[HSE03] Y2TeS [R3m, no. 160]: incompressibility = 80 GPa
[PET-OMat-S (machine-learned potential)] CrAg3 [Pm-3m, no. 221]: formation energy per atom = 0.27 eV atom⁻¹
[HISS+SOC] YC [F-43m, no. 216]: volume per atom = 20.1 A^3/atom
[LDA] HfLi4Zn [F-43m, no. 216]: calculated band-gap energy = 0.00 eV
[HSE06] Y4CuAg2In [R-3m] (remark: doubtful: it includes the strain energy of another functional's geometry): formation energy per atom = -0.40 eV atom⁻¹
[HSE06] Ba2Sr4N3H3 [C2/m, no. 12], +1.5% biaxial strain in the (010) plane: calculated Eg^dir = 2.603 eV, strain energy per atom = 2.225 meV atom⁻¹, average in-plane stress (tensile positive) = 1.124 GPa
[r2SCAN] In2Al4PSb5 [Cm, no. 8], -2.4% biaxial strain in the (001) plane: volume per atom = 28.7 A^3/atom
[HSE06] CaBiSe2F [P4/nmm, no. 129]: strong-absorption onset (α = 10 μm⁻¹) = 1.436 eV, optical reflectivity at a wavelength of 589 nm = 42.80 %, index of refraction at 589 nm = 4.670, imaginary part of the refractive index at 589 nm = 0.710, index of refraction at 193 nm = 1.797, imaginary part of the refractive index at 193 nm = 1.541